Calculated properties

[r2SCAN+U] BaSrCoO4 (space group P21/m): average spin moment per Co atom including induced moments = 5 Bohr magnetons